DFT-HSE06 gives wurtzite Al₀.₇₅Sc₀.₂₅N co-doped with Mg on 2.08% of cation sites and O on 2.08% of anion sites (fully relaxed, single Al₃₅Sc₁₂MgN₄₇O SQS, single domain) (remark: not checked against measurements) a stiffness coefficient C11 of 328 GPa, a stiffness coefficient C12 of 146 GPa, a stiffness coefficient C13 of 130 GPa, a stiffness coefficient C33 of 240 GPa and a stiffness coefficient C44 of 106 GPa.
r2SCAN+rVV10 gives Hf₀.₅Zr₀.₅O₂:Ga (Pca2₁, 12.5% cation-site substitution, 3.12% of O sites vacant for charge balance) (zero external stress, one Hf₁₄Zr₁₄Ga₄O₆₂ SQS supercell, one domain, index 1 for the long axis and 3 for the polar axis, pointing along P relative to fluorite) (remark: not checked against measurements) a stiffness coefficient C11 of 317 GPa, a stiffness coefficient C22 of 364 GPa, a stiffness coefficient C33 of 369 GPa, a stiffness coefficient C23 of 126 GPa, a stiffness coefficient C13 of 95 GPa and a stiffness coefficient C12 of 123 GPa.
DFT (LDA) predicts that polar orthorhombic (Pca21) HfO2 with Ce on 3.12% of the cation sites (stress-free, one quasi-random Hf31CeO64 cell, single domain, axis 1 the long one and 3 along the polarization as counted from fluorite) (remark: not checked against measurements) has a stiffness coefficient C11 of 424 GPa, a stiffness coefficient C22 of 415 GPa, a stiffness coefficient C33 of 398 GPa, a stiffness coefficient C23 of 142 GPa, a stiffness coefficient C13 of 136 GPa and a stiffness coefficient C12 of 173 GPa.
DFT (LDA) predicts that Sc,Nb-codoped polar orthorhombic ZrO₂ (Pca2₁) with 12.5% Sc and 12.5% Nb on the cation sites (zero external stress, one Zr₂₄Sc₄Nb₄O₆₄ SQS supercell, one domain, index 1 for the long axis and 3 for the polar axis, pointing along P relative to fluorite) (remark: not checked against measurements) has a stiffness coefficient C11 of 384 GPa, a stiffness coefficient C22 of 382 GPa, a stiffness coefficient C33 of 365 GPa, a stiffness coefficient C23 of 128 GPa, a stiffness coefficient C13 of 117 GPa and a stiffness coefficient C12 of 154 GPa.
DFT-r2SCAN gives Ce-alloyed polar Pca2₁ Hf₀.₅Zr₀.₅O₂ with Ce on 12.5% of cation sites ((111) film, -2% biaxial strain, Hf₁₄Zr₁₄Ce₄O₆₄ SQS cell, single domain, axis 1 = long axis, axis 3 ∥ P (fluorite reference)) (remark: not checked against measurements) a stiffness coefficient C11 of 382 GPa, a stiffness coefficient C22 of 402 GPa, a stiffness coefficient C33 of 396 GPa, a stiffness coefficient C23 of 146 GPa, a stiffness coefficient C13 of 134 GPa and a stiffness coefficient C12 of 161 GPa.
DFT-PBEsol gives polar orthorhombic (Pca21) ZrO2 ((001) film at +1% biaxial strain, single domain, axis 1 the long one and 3 along the polarization as counted from fluorite) (remark: not checked against measurements) a stiffness coefficient C11 of 320 GPa, a stiffness coefficient C22 of 366 GPa, a stiffness coefficient C33 of 348 GPa, a stiffness coefficient C23 of 116 GPa, a stiffness coefficient C13 of 95 GPa and a stiffness coefficient C12 of 117 GPa.
DFT-r2SCAN gives wurtzite-structure AlN with 33.3% of its cation sites occupied by Nd (fully relaxed, single Al₃₂Nd₁₆N₄₈ SQS, single domain) (remark: not checked against measurements) a stiffness coefficient C11 of 220 GPa, a stiffness coefficient C12 of 115 GPa, a stiffness coefficient C13 of 106 GPa, a stiffness coefficient C33 of 237 GPa and a stiffness coefficient C44 of 54 GPa.
DFT-HSE06 gives wurtzite-structure Al₀.₈₃Sc₀.₁₇N with 16.7% of its cation sites occupied by In (fully relaxed, single Al₃₂Sc₈In₈N₄₈ SQS, single domain) (remark: not checked against measurements) a stiffness coefficient C11 of 318 GPa, a stiffness coefficient C12 of 137 GPa, a stiffness coefficient C13 of 119 GPa, a stiffness coefficient C33 of 282 GPa and a stiffness coefficient C44 of 94 GPa.
DFT-HSE06 gives wurtzite AlN with a La cation site fraction of 8.33% and every dopant column along c fully occupied (Al₄₄La₄N₄₈ supercell, cell relaxed to zero stress, no domain walls) (remark: not checked against measurements) a stiffness coefficient C11 of 344 GPa, a stiffness coefficient C12 of 137 GPa, a stiffness coefficient C13 of 99 GPa, a stiffness coefficient C33 of 388 GPa and a stiffness coefficient C44 of 98 GPa.
DFT (LDA) gives wurtzite AlN with Gd on 16.7% of the cation sites (stress-free, one quasi-random Al40Gd8N48 cell, single domain) (remark: not checked against measurements) a stiffness coefficient C11 of 306 GPa, a stiffness coefficient C12 of 140 GPa, a stiffness coefficient C13 of 121 GPa, a stiffness coefficient C33 of 290 GPa and a stiffness coefficient C44 of 88 GPa.
r2SCAN+rVV10 predicts that wurtzite Al₀.₆₇Sc₀.₃₃N co-doped with Mg on 2.08% of cation sites and O on 2.08% of anion sites (fully relaxed, single Al₃₁Sc₁₆MgN₄₇O SQS, single domain) (remark: not checked against measurements) has a stiffness coefficient C11 of 309 GPa, a stiffness coefficient C12 of 151 GPa, a stiffness coefficient C13 of 135 GPa, a stiffness coefficient C33 of 198 GPa and a stiffness coefficient C44 of 103 GPa.
r2SCAN+rVV10 gives polar orthorhombic (Pca21) HfO2 with Sr on 6.25% of the cation sites and compensating vacancies on 3.12% of the O sites (stress-free, one quasi-random Hf30Sr2O62 cell, single domain, axis 1 the long one and 3 along the polarization as counted from fluorite) (remark: not checked against measurements) a stiffness coefficient C11 of 367 GPa, a stiffness coefficient C22 of 358 GPa, a stiffness coefficient C33 of 364 GPa, a stiffness coefficient C23 of 118 GPa, a stiffness coefficient C13 of 113 GPa and a stiffness coefficient C12 of 140 GPa.
DFT (LDA) predicts that (Mg, Si)-codoped w-AlN with Mg on 16.7% and Si on 16.7% of cation sites ((0001) film, -3% biaxial strain, one Al₃₂Mg₈Si₈N₄₈ SQS, single-domain) (remark: not checked against measurements) has a stiffness coefficient C11 of 418 GPa, a stiffness coefficient C12 of 180 GPa, a stiffness coefficient C13 of 116 GPa, a stiffness coefficient C33 of 420 GPa and a stiffness coefficient C44 of 93 GPa.
DFT-PBEsol predicts that (Ca, Zr)-codoped w-AlN with Ca on 8.33% and Zr on 8.33% of cation sites ((0001) film, +3% biaxial strain, one Al₄₀Ca₄Zr₄N₄₈ SQS, single-domain) (remark: not checked against measurements) has a stiffness coefficient C11 of 273 GPa, a stiffness coefficient C12 of 108 GPa, a stiffness coefficient C13 of 110 GPa, a stiffness coefficient C33 of 193 GPa and a stiffness coefficient C44 of 106 GPa.
DFT-PBEsol predicts that C-alloyed polar Pca2₁ Hf₀.₅Zr₀.₅O₂ with C on 6.25% of cation sites (zero external stress, one Hf₁₅Zr₁₅C₂O₆₄ SQS supercell, one domain, index 1 for the long axis and 3 for the polar axis, pointing along P relative to fluorite) (remark: not checked against measurements) has a stiffness coefficient C11 of 338 GPa, a stiffness coefficient C22 of 348 GPa, a stiffness coefficient C33 of 360 GPa, a stiffness coefficient C23 of 122 GPa, a stiffness coefficient C13 of 112 GPa and a stiffness coefficient C12 of 128 GPa.
DFT-PBEsol gives wurtzite-structure Al₀.₇₅Sc₀.₂₅N with 50% of its cation sites occupied by Ga (fully relaxed, single Ga₂₄Sc₁₂Al₁₂N₄₈ SQS, single domain) (remark: not checked against measurements) a stiffness coefficient C11 of 294 GPa, a stiffness coefficient C12 of 138 GPa, a stiffness coefficient C13 of 119 GPa, a stiffness coefficient C33 of 252 GPa and a stiffness coefficient C44 of 82 GPa.
r2SCAN+rVV10 predicts that ZrO₂:Al (Pca2₁, 6.25% cation-site substitution, 1.56% of O sites vacant for charge balance) ((001) film, +2% biaxial strain, Zr₃₀Al₂O₆₃ SQS cell, single domain, axis 1 = long axis, axis 3 ∥ P (fluorite reference)) (remark: not checked against measurements; the polar phase is strongly distorted) has a stiffness coefficient C11 of 224 GPa, a stiffness coefficient C22 of 350 GPa, a stiffness coefficient C33 of 357 GPa, a stiffness coefficient C23 of 120 GPa, a stiffness coefficient C13 of 77 GPa and a stiffness coefficient C12 of 69 GPa.
DFT-PBEsol gives wurtzite-structure Al₀.₇₅Sc₀.₂₅N with 8.33% of its cation sites occupied by La ((0001) film, -3% biaxial strain, one Al₃₂Sc₁₂La₄N₄₈ SQS, single-domain) (remark: not checked against measurements) a stiffness coefficient C11 of 273 GPa, a stiffness coefficient C12 of 160 GPa, a stiffness coefficient C13 of 119 GPa, a stiffness coefficient C33 of 252 GPa and a stiffness coefficient C44 of 59 GPa.
DFT (LDA) predicts that In,Ta-codoped polar orthorhombic Hf₀.₅Zr₀.₅O₂ (Pca2₁) with 6.25% In and 6.25% Ta on the cation sites (zero external stress, one Hf₁₄Zr₁₄In₂Ta₂O₆₄ SQS supercell, one domain, index 1 for the long axis and 3 for the polar axis, pointing along P relative to fluorite) (remark: not checked against measurements) has a stiffness coefficient C11 of 398 GPa, a stiffness coefficient C22 of 399 GPa, a stiffness coefficient C33 of 381 GPa, a stiffness coefficient C23 of 137 GPa, a stiffness coefficient C13 of 126 GPa and a stiffness coefficient C12 of 164 GPa.
r2SCAN+rVV10 predicts that (Ca, Hf)-codoped w-Al₀.₆₇Sc₀.₃₃N with Ca on 2.08% and Hf on 2.08% of cation sites (fully relaxed, single Al₃₀Sc₁₆HfCaN₄₈ SQS, single domain) (remark: not checked against measurements) has a stiffness coefficient C11 of 301 GPa, a stiffness coefficient C12 of 150 GPa, a stiffness coefficient C13 of 134 GPa, a stiffness coefficient C33 of 198 GPa and a stiffness coefficient C44 of 101 GPa.
DFT (LDA) gives wurtzite-structure Al₀.₇₅Sc₀.₂₅N with 4.17% of its cation sites occupied by B (fully relaxed, single Al₃₄Sc₁₂B₂N₄₈ SQS, single domain) (remark: not checked against measurements) a stiffness coefficient C11 of 330 GPa, a stiffness coefficient C12 of 159 GPa, a stiffness coefficient C13 of 139 GPa, a stiffness coefficient C33 of 232 GPa and a stiffness coefficient C44 of 105 GPa.
DFT-PBEsol predicts that wurtzite-structure GaN with 50% of its cation sites occupied by Sc ((0001) film, +2% biaxial strain, one Ga₂₄Sc₂₄N₄₈ SQS, single-domain) (remark: not checked against measurements) has a stiffness coefficient C11 of 248 GPa, a stiffness coefficient C12 of 144 GPa, a stiffness coefficient C13 of 122 GPa, a stiffness coefficient C33 of 115 GPa and a stiffness coefficient C44 of 92 GPa.
DFT-HSE06 predicts that layer-ordered wurtzite AlN with Y on 8.33% of cation sites, all in every second (0001) cation layer (Al₄₄Y₄N₄₈ supercell, cell relaxed to zero stress, no domain walls) (remark: not checked against measurements) has a stiffness coefficient C11 of 358 GPa, a stiffness coefficient C12 of 141 GPa, a stiffness coefficient C13 of 114 GPa, a stiffness coefficient C33 of 337 GPa and a stiffness coefficient C44 of 108 GPa.
DFT-HSE06 predicts that wurtzite Al₀.₆₇Sc₀.₃₃N co-doped with Ti on 8.33% of cation sites and C on 8.33% of anion sites (fully relaxed, single Al₂₈Sc₁₆Ti₄C₄N₄₄ SQS, single domain) (remark: not checked against measurements) has a stiffness coefficient C11 of 306 GPa, a stiffness coefficient C12 of 156 GPa, a stiffness coefficient C13 of 136 GPa, a stiffness coefficient C33 of 184 GPa and a stiffness coefficient C44 of 110 GPa.